DFT results

| compound | space group | method | result |
|---|---|---|---|
| Sc2In2AlN5 | C2/m, monoclinic | MACE-MPA-0+D3(BJ) (machine-learned potential) | atomic volume 11 Å3/atom |
| Pd3Pt3Si2 | Pmmm, orthorhombic | BLYP | formation energy -0.3 eV atom⁻¹ |